a free-standing (110) film of 6 cation layers cut from rutile (P42/mnm) TiO2, 2×1 cell, bare, doped with 1 Be for Ti and 1 O vacancy per 38 Å² cell, dopants in the second cation layer / r2SCAN+rVV10 (remark: not checked against measurements) / solution energy (taking up wurtzite BeO and giving off rutile TiO2): 2.347 eV per Be / dopant-induced shift in the vacuum-level step ΔE_vac (dopant side minus far side): 0.06 eV